Calculated properties

| compound | space group | system | functional | remark | work function [eV] |
|---|---|---|---|---|---|
| Ni1 Pt2 Ru3 | Cm, monoclinic | (010) surface, 6.8 Å slab | r2SCAN | doubtful | 4.75 |
| Nb3 Ta4 | R-3m, rhombohedral | (0001) surface, 13.2 Å slab | r2SCAN | - | 3.92 |
| Ga4 Ge2 In3 | P-62m, hexagonal | (10-10) surface, 6.3 Å slab | SG4 | - | 3.98 |
| WMo | Amm2 | (010) surface, 4.4 Å film | AM05 | - | 4.25 |